DFT results

- Cl atom adsorbed on Rh(111) at an I precoverage of 6.0 nm⁻², simulation cell of 1.01 nm² in the surface plane: rev-vdW-DF2 shortest bond from adsorbate Cl to surface Rh 2.32 Å